gaseous Ni(NH2)2, name: diamidonickel; ωB97M-V//ωB97X-D3(BJ) (remark: a structure keeps a stray imaginary mode); Ni 3d contribution to the orbital occupied by the extra electron at the optimized anion geometry: 76 %; Ni 4s contribution to the orbital occupied by the extra electron at the optimized anion geometry: 21 %; r_rms (added-electron orbital, anion at its optimized geometry): 1.2 angstrom
gaseous NiCl2(SMe2), name: dichloro(dimethyl sulfide)nickel; ωB97M-V//ωB97X-D3(BJ); Ni 3d contribution to the orbital occupied by the extra electron at the optimized anion geometry: 91 %; Cl 3p contribution to the orbital occupied by the extra electron at the optimized anion geometry: 8 %; r_rms (added-electron orbital, anion at its optimized geometry): 1.1 angstrom